Simulation summary

## (011) AlGe₃Sb surface (Pnma)
r2SCAN+rVV10 results
γ_surf: 0.98 J m-2

## CsTl3Sn4S6 (R3), (13-41) surface
r2SCAN+rVV10 results
remark: perhaps lowered by a distortion
γ_surf: 0.24 J m-2